Calculations on NaCuHgSnS4 (space group I-4) (on the lattice of AgCuHgSnS4) with DFT-PBEsol (remark: without LO-TO splitting) yield a highest optical phonon frequency at Γ of 355 cm^-1.